Computed values

formula	symmetry	functional	remark	result
triclinic MgGa<sub>2</sub>TeSe<sub>3</sub>	P1	r2SCAN	-	average electronic part of the relative permittivity 6.298; zero-frequency electronic refractive index (directional average) 2.510
trigonal NiZn<sub>2</sub>	P-3m1	RPA@PBEsol	doubtful: it includes the strain energy of another functional's geometry	heat of formation -0.08 eV atom⁻¹